DFT results

- Ca4Mg4Fe3H22 (space group P-43m), electrons: r2SCAN + SOC thermopower S with 1e+18 carriers/cm³ at 900 K -675 uV/K, thermopower S with 1e+19 carriers/cm³ at 900 K -478 uV/K, thermopower S with 1e+20 carriers/cm³ at 900 K -289 uV/K, thermopower S with 1e+21 carriers/cm³ at 900 K -145 uV/K